Simulation summary

Mo (Im-3m, cubic), Ti_Mo–Cl_Mo defect pair, 108 atoms in the defect-free supercell | DFT (r2SCAN) (remark: not checked against measurements; only an order of magnitude, with no vibrational entropy) | common logarithm of the equilibrium pair formation constant at 100 °C (pairs over the product of unbound solutes, each normalised per host atom, at infinite dilution) 3.3 | common logarithm of the equilibrium pair formation constant at 400 °C (pairs over the product of unbound solutes, each normalised per host atom, at infinite dilution) 2.1